First-principles data

Task: estimate the HSE06 hybrid DFT result for CuGe3SbSe5 (#156).
Answer: calculated band gap 0.53 eV

Q: What does r2SCAN meta-GGA give for hafnium beryllium boride (Hf4BeB7) (#187)?
A: The net moment is 0.00 μB/atom.

Task: estimate the r2SCAN meta-GGA result for GeSc5Se5 (#12).
Answer: net moment 0.00 μB/atom

Task: estimate the r2SCAN+U result for titanium niobium oxide (TiNbO4) (#4).
Answer: largest atomic moment 0.63 μB, magnetisation 0.18 T and lead of parallel spins over the best other order 3.1 meV per magnetic atom

Q: What does Boltzmann equation in r2SCAN+rVV10 give for magnesium mercury zinc telluride (MgHg2ZnTe4) (#121) (temperature: 300)?
A: The mean lattice thermal conductivity at 300 K by the Boltzmann equation in r2SCAN is 1.05 W/(m K), the lattice thermal conductivity in its worst direction at 300 K by the Boltzmann equation in r2SCAN is 0.71 W/(m K), the ratio of the best direction's lattice thermal conductivity to the worst's at 300 K by the Boltzmann equation in r2SCAN is 1.71, the mean width of the phonons, as a share of their frequency, at 300 K by the Boltzmann equation in r2SCAN is 4.48 % and the share of the lattice thermal conductivity that is tunnelling between modes at 300 K by the Boltzmann equation in r2SCAN is 8.13 %.

Task: estimate the r2SCAN meta-GGA result for Li3YN2 (Ia-3).
Answer: density 3.21 g/cm³, energy above competing phases 9 meV/atom and cohesive energy 4.01 eV/atom

Q: What does r2SCAN+rVV10 give for magnesium mercury telluride (Mg3HgTe4) (#215)?
A: The volume is 33.7 Å³/atom.

Task: estimate the AMSET without the carriers' screening of phonons (r2SCAN's bands fitted to HSE06's, with spin-orbit coupling) result for Rh7As5Se11 (R3) (temperature: 600, bands: hse06, carriers: electrons, doping: 19).
Answer: mobility of electrons at 600 K by AMSET 87 cm²/(V s), mobility of electrons at 600 K by AMSET along the second-best axis 80 cm²/(V s), share of polar phonons in the pure crystal's scattering of electrons at 600 K 90 %, rate at which polar phonons scatter electrons in the pure crystal at 600 K 22.6 per ps, mobility with 10¹⁹ electrons per cm³ at 600 K by AMSET 66 cm²/(V s) and conductivity with 10¹⁹ electrons per cm³ at 600 K by AMSET 106 S/cm

Q: What does DFT (PBEsol) give for lithium magnesium copper germanide (LiMg4Cu4Ge4) (#215)?
A: The shear modulus is 41 GPa and the Young's modulus is 106 GPa.

Task: estimate the r2SCAN meta-GGA result for intermetallic ErHgSn (#194).
Answer: phonon-limited resistivity at 300 K 63.3 μΩ cm

Task: estimate the r2SCANh result for yttrium tungsten nitride (YWN3) (#33).
Answer: energy of formation -1.17 eV/atom

Q: What does r2SCAN meta-GGA give for intermetallic Pt13Ag3 (#187)?
A: The energy of formation is 0.03 eV/atom.

Q: What does r2SCAN meta-GGA give for gadolinium bismuth iron oxide (GdBiFe2O6) (#11)?
A: The volume is 11.7 Å³/atom.

Q: What does ensemble Monte Carlo (on r2SCAN's valleys corrected by HSE06) give for indium aluminum phosphide (InAlP2) (#122)?
A: The fall of the electrons' velocity between the field of its maximum and twice that field is 8 %, the maximum drift velocity of electrons is 1.19 10⁷ cm/s, the field at which electrons reach 90% of their maximum velocity is 34 kV/cm, the electron mobility along the field by Monte Carlo is 630 cm²/(V s), the mean energy of electrons at 100 kV/cm is 0.229 eV and the mean velocity of electrons over their first 50 nm at 100 kV/cm is 1.42 10⁷ cm/s.

Q: What does r2SCAN meta-GGA give for Al2WCN2 (P3m1)?
A: The volume is 10.5 Å³/atom.

Task: estimate the r2SCAN+rVV10 result for Al4As3Ga2Sb3 (#5).
Answer: volume 25.6 Å³/atom

Q: What does HSE06 hybrid DFT give for lithia (#141) (temperature: 300, grain: 20)?
A: The lattice thermal conductivity in its best direction at 300 K by the Boltzmann equation in HSE06 is 22.75 W/(m K), the mean lattice thermal conductivity with one isotope of each element at 300 K by the Boltzmann equation in HSE06 is 20.10 W/(m K), the share of the heat-carrying phonons' scattering that is by four-phonon collisions at 300 K by the Boltzmann equation in HSE06 is 8.5 %, the free path beyond which half of the heat is carried at 300 K by the Boltzmann equation in HSE06 is 20.1 nm, the lattice thermal conductivity along a at 300 K by the Boltzmann equation in HSE06 is 22.75 W/(m K) and the lattice thermal conductivity along b at 300 K by the Boltzmann equation in HSE06 is 22.75 W/(m K).

Task: estimate the r2SCAN meta-GGA result for sodium ruthenium silicide (Na4RuSi) (#129).
Answer: bulk modulus 17 GPa

Q: What does HSE06 hybrid DFT give for BaF8Kr (#89)?
A: The calculated least direct gap is 3.10 eV and the calculated band gap with spin-orbit coupling is 2.94 eV.

Task: estimate the vdW-DF3-opt2 result for La4ON2 (R-3m).
Answer: volume 20.7 Å³/atom

Task: estimate the r2SCAN meta-GGA result for tungsten rhenium carbide (WRe3C2) (#156).
Answer: volume 11.7 Å³/atom

Q: What does r2SCAN meta-GGA give for silver cadmium aluminum sulfide (AgCd2AlS4) (#121)?
A: The density is 4.35 g/cm³, the energy above competing phases is 0 meV/atom and the cohesive energy is 3.41 eV/atom.

Task: estimate the r2SCAN meta-GGA result for the (001) face of lithium palladium hydride (LiPd3H4) (#55).
Answer: surface energy 0.96 J/m2

Q: What does the Boltzmann equation for a metal (r2SCAN, scaled by Ziman's formula, with PBEsol's spin-orbit correction) give for hafnium niobium arsenide (HfNbAs) (#62) (spin-orbit: if heavy)?
A: The phonon-limited resistivity at 77 K by Ziman's formula in r2SCAN, with any correction for spin-orbit coupling is 7.93 μΩ cm.